DFT results

formula, method, remark, result
"melt-quenched amorphous In2O3–ZnO–Ga2O3–WO3 (38.5 mol% In2O3, 37 mol% ZnO, 9.6 mol% Ga2O3, 14.8 mol% WO3)", r2SCAN+rVV10, a learned potential made the glass, mass density 6.548 g/cm3; Young's modulus 93.0 GPa; avg. CN of cations 5.13; bond length (mean) 2.059 Å; energy of formation ΔE_f -1.84 eV atom⁻¹
amorphous Zr42Hf35Si23 oxide, r2SCAN+rVV10, a learned potential made the glass, mass density 6.116 g/cm3; Young's modulus 119 GPa; avg. CN of cations 5.81; bond length (mean) 2.041 Å; energy of formation ΔE_f -3.50 eV atom⁻¹
"melt-quenched amorphous In2O3–ZnO–Al2O3–Ga2O3 (70 mol% In2O3, 18.2 mol% ZnO, 7.3 mol% Al2O3, 4.5 mol% Ga2O3)", r2SCAN with HSE06's shift, a learned potential made the glass, optical constant n at 633 nm 2.092
a-Co80Y12Mo8 (at.%), r2SCAN, a learned potential made the glass, mass density 8.082 g/cm3; ⟨CN⟩ 12.2; bond length (mean) 2.662 Å; energy of formation ΔE_f 0.103 eV atom⁻¹
"melt-quenched amorphous Al2O3–La2O3–Y2O3–HfO2 (48.2 mol% Al2O3, 17.3 mol% La2O3, 16.4 mol% Y2O3, 18.2 mol% HfO2)", r2SCAN+rVV10, a learned potential made the glass, mass density 5.019 g/cm3; Young's modulus 115 GPa; avg. CN of cations 5.49; bond length (mean) 2.121 Å; energy of formation ΔE_f -3.51 eV atom⁻¹
"melt-quenched amorphous BaO–Nb2O5–La2O3–SiO2 (57.3 mol% BaO, 28 mol% Nb2O5, 5.3 mol% La2O3, 9.3 mol% SiO2)", r2SCAN, a learned potential made the glass, dielectric constant κ (static) 14.8
melt-quenched amorphous Ge22As23Te42Se13 (at.%), r2SCAN, a learned potential made the glass, dielectric constant κ (static) 19.7
amorphous Al66La23Si11 oxide, r2SCAN, a learned potential made the glass, per-atom formation energy -3.256 eV atom⁻¹